[transition-state theory on r2SCAN+rVV10] clean (100) surface of TiN, reaction [C2H5S]* + Mo(CO)6 → [C2H5S]Mo(CO)5* + CO at a full inhibitor layer of ethanethiol (bound by EtSH → C2H5S* + ½ H2; 5.0 per nm²), less one molecule per cell,, lateral cell area 1.78 nm², under 10 Pa of gas (remark: not checked against measurements; other bonds change too; with estimated vibrations): log₁₀ of the net reaction rate per surface site (s⁻¹) at 150 °C, side reactions ignored = -6.0, log₁₀ of the net reaction rate per surface site (s⁻¹) at 250 °C, side reactions ignored = -5.2, log₁₀ of the net reaction rate per surface site (s⁻¹) at 350 °C, side reactions ignored = -4.7
[r2SCAN+rVV10] fluorine-functionalized amorphous HfO2 at a coverage of 6.7 F/nm², reaction F* + Hf(MeCp)2Me(OMe) → OMe* + Hf(MeCp)2MeF (Hf(MeCp)2Me(OMe) = methoxo(methyl)bis(methylcyclopentadienyl)hafnium), 1.19 nm² supercell (remark: one patch of a glass that a learned potential made; the slab has a lower form): length of the new O-Hf bond in the product = 1.90 Å
[transition-state theory on optB88-vdW//r2SCAN+rVV10] amorphous SiO2 with 4.1 OH/nm², reaction [C6H6O3P]* + Ru(tmm)(CO)3 → [C6H6O3P]Ru(tmm)(CO)2* + CO (Ru(tmm)(CO)3 = tricarbonyl(trimethylenemethane)ruthenium) at a full inhibitor layer of phenylphosphonic acid (bound by PhPO3H2 + OH* → PC6H6O3* + H2O; 3.4 per nm²), lateral cell area 1.45 nm², under 10 Pa of gas (remark: not checked against measurements; an unconfirmed saddle; one patch of a glass that a learned potential made; the slab has a lower form; with estimated vibrations): log₁₀ of the net reaction rate per surface site (s⁻¹) at 150 °C, side reactions ignored = -14.2, log₁₀ of the net reaction rate per surface site (s⁻¹) at 250 °C, side reactions ignored = -11.8, log₁₀ of the net reaction rate per surface site (s⁻¹) at 350 °C, side reactions ignored = -10.2